VW3Co4Ge4 (Pm) was studied in SOGGA (remark: doubtful: it includes the strain energy of another functional's geometry), where its ΔEf equals -0.20 eV atom⁻¹.

Within WC, the neutral Sb_{In} defect in tetragonal MnAu7In2Sb2 (I4/mmm) (24 atoms/cell) (remark: not the ground state) is found to have a density of states N(E) averaged over approximately EF ± 0.4 eV of 0.429 states/eV per atom, a spin polarisation of the electronic states near the Fermi level of -13.65 %, a net spin magnetic moment per cell of 9.037 μ_B and a largest atomic spin magnetic moment of 4.323 μ_B.

Ga substituting for Sc in AlB2-type ScB2 (P6/mmm) (5.56% Ga) was studied in r²SCAN, where its lattice parameter along the a axis equals 3.132 Å, its cell length c equals 3.528 Å, its mean distance between the dopant and its 12 nearest neighbours equals 2.552 Å and its ΔV_atom/V_atom equals -0.612 %.

trigonal CoPd (P3m1) was studied in PBEsol+DMFT, where its max. long-lived d moment (PM state) equals 1.775 μ_B and its highest instantaneous on-site magnetic moment of the d electrons equals 1.955 μ_B.

The neutral V_{Ga} defect (site 2 of 3) in monoclinic Ga3Al2N2P3 (Cm) (30 atoms/cell) was studied in mTASK (remark: doubtful: the moment doesn't fit the electron count, so bands are partly filled on this k-mesh), where its calculated largest spacing between adjacent energy levels near the Fermi level equals 1.466 eV and its calculated gap between the highest occupied and lowest unoccupied levels equals 0.000 eV.

Within GGA-PBEsol, the (010) surface of La6GeTe5 (C2/m) (20.2 Å film) is found to have a workfunction of 2.93 eV.

Within r²SCAN, Al substituting for Ga (next to 3 As and 1 P) in In5Ga3PAs7 (Pmm2) (1 in 6) is found to have a substitution energy of -0.40 eV.

Within rVV10, the neutral Se_{W} defect (site 1 of 3) in orthorhombic W3ReS4Se4 (Pmm2) (24 atoms/cell) is found to have a density of states N(E) averaged over approximately EF ± 0.4 eV of 0.443 states/eV per atom, a net spin magnetic moment per cell of 0.000 μ_B and a largest atomic spin magnetic moment of 0.000 μ_B.

Ru4IrRh3Co2 (C2) was studied in PET-OMat-S (machine-learned potential), where its compression modulus equals 253 GPa.

The neutral V_{Cr} defect in tetragonal CrAl (P4/nmm) (32 atoms/cell) was studied in r²SCAN (remark: doubtful), where its spin polarisation of the electronic states near the Fermi level equals -4.25 %, its net spin magnetic moment per cell equals 2.479 μ_B and its largest atomic spin magnetic moment equals 2.304 μ_B.

Within r²SCAN, the neutral V_{S} defect (site 8 of 8) in trigonal MgHg2Zn5S8 (P3m1) (relative to the pure elements, supercell of 48 atoms) is found to have a defect formation enthalpy ΔHf of 4.07 eV.

the cubic NbMnIrAl (110) surface (F-43m) (t_film = 6.4 Å) was studied in HSE, where its net magnetization equals 0.67 μB per atom.

Within GGA-PBEsol, orthorhombic Sr2AgCu3Sb4 (C222) is found to have a density of states N(E) averaged over approximately EF ± 0.4 eV of 0.309 states/eV per atom.

Within GGA-PBEsol, the (110) surface of HgZn2S3 (P21) (7.6 Å film) is found to have an electron affinity of 4.18 eV.

The Nb_{Mo} defect in double perovskite Ba2CoMoO6 (1 in every 4 substituted) was studied in HSE, where its net spin magnetic moment per cell equals 13 μ_B and its largest atomic spin magnetic moment equals 3.099 μ_B.

Within HSE, a sheet of Sn2O3 (R-3) (1 layer) is found to have an IP of 6.18 eV.

The (010) facet of orthorhombic Ca2MnO4 (dicalcium manganate) (Pbam) (t_film = 4.6 Å) was studied in r2SCAN+rVV10, where its electron affinity equals 2.71 eV.

Within HSE, a neutral Tc interstitial in CoTcCl6 (P-31m) (24-atom cell, from the pure elements) (remark: doubtful: it includes the strain energy of another functional's geometry) is found to have a defect formation enthalpy ΔHf of 1.72 eV.

The Sb_{As} defect (site 1 of 3) in monoclinic ordered MoAs0.75P0.25 (Pm) (1 in every 12 substituted) was studied in vdW-DF2, where its density of states N(E) averaged over approximately EF ± 0.4 eV equals 0.668 states/eV per atom.

The Ga_{Si} defect (6-fold site) in benitoite-type BaSi4O9 (1 in every 8 substituted) was studied in HSE, where its calculated largest spacing between adjacent energy levels near the Fermi level equals 6.002 eV and its calculated gap between the highest occupied and lowest unoccupied levels equals 0.000 eV.

Within HISS, the tetragonal Ga4GeSb2Te (100) surface (I-42m) (t_film = 15.1 Å) is found to have a calculated VBM–CBM gap of 0.87 eV.

hexagonal Ni3N (trinickel nitride) (P6322) was studied in SOGGA, where its density of states N(E) averaged over approximately EF ± 0.4 eV equals 0.699 states/eV per atom.

HfVS2Se2 (Cm) was studied in HSE06+D3(BJ), where its calculated VBM–CBM gap equals 0.00 eV.

The Pd_{Pt} defect in monoclinic Ba3PtAs4 (C2/m) (1 in every 5 substituted) was studied in r²SCAN, where its substitution energy equals 0.17 eV.

Within LDA, the neutral V_{Al} defect in rhombohedral IrAlF6 (R-3) (relative to the pure elements, supercell of 32 atoms) (remark: doubtful: it includes the strain energy of another functional's geometry) is found to have a defect formation enthalpy ΔHf of 10.03 eV.

the tetragonal Ti2TaGe2 (100) surface (P4/mbm) (t_film = 13.5 Å) was studied in GGA-PBEsol, where its γ_surf equals 2.57 J m-2.

Within LDA, monoclinic MoCrP4 (Cm) is found to have a density of states N(E) averaged over approximately EF ± 0.4 eV of 0.342 states/eV per atom.

the rhombohedral Sc4Rh2AuCu (10-10) surface (R-3m) (t_film = 5.3 Å) was studied in r²SCAN, where its average distance from each atom to its closest neighbor equals 2.621 Å, its vertical distance between the film's topmost and bottommost nuclei equals 4.029 Å and its smallest interatomic separation equals 2.564 Å.

The neutral V_{Ni} defect (site 3 of 4) in tetragonal Ni9InSn2 (P4/mmm) (48 atoms/cell) was studied in GGA-PBEsol, where its density of states N(E) averaged over approximately EF ± 0.4 eV equals 1.056 states/eV per atom, its spin polarisation of the electronic states near the Fermi level equals -6.19 % and its largest atomic spin magnetic moment equals 0.097 μ_B.

the tetragonal Hf2Ti4In2C (101) surface (I4/mmm) (t_film = 14.7 Å) was studied in GGA-PBEsol (remark: doubtful: the cells may differ in a second way, such as a distortion that only some of them made, so their differences needn't come from the stated change), where its γ_surf equals 1.78 J m-2.

The Cl_{N} defect in γ′-tetracobalt nitride (1 in every 8 substituted) was studied in r²SCAN, where its density of states N(E) averaged over approximately EF ± 0.4 eV equals 0.828 states/eV per atom, its spin polarisation of the electronic states near the Fermi level equals -78.99 % and its largest atomic spin magnetic moment equals 2.093 μ_B.

monoclinic Ba2SiO2S2 (P21/m) was studied in MACE-MPA-0+D3(BJ) (machine-learned potential), where its ΔEf equals -2.45 eV atom⁻¹.